Computed values

With GGA-PBEsol, we obtain for interstitial boron at the Σ3 (112)[1-10] symmetric tilt grain boundary in NiAl with the CsCl structure (solute coverage of 1.24 nm⁻²) (remark: not checked against measurements) a ΔE_seg, most stable site, referenced to the like site in bulk NiAl (negative for binding) of -1.82 eV.